First-principles data

PET-OMat-S (machine-learned potential) gives ordered Ag$_2$Si$_{0.5}$Ge$_{0.5}$Te$_3$ (space group Cm) a transverse sound velocity v$_t$ of the polycrystalline aggregate of 1.476 km s⁻¹ and a Debye temperature Θ$_D$ from the average sound velocity of 156.1 K. MS1 gives a Bi$_{Ta}$ center (site 1 of 3) in C8 Hf3 Nb1 Ta4 (space group P2/m) (1 in 8) an electronic density of states near the Fermi level (within about 0.4 eV) of 0.238 states/eV per atom.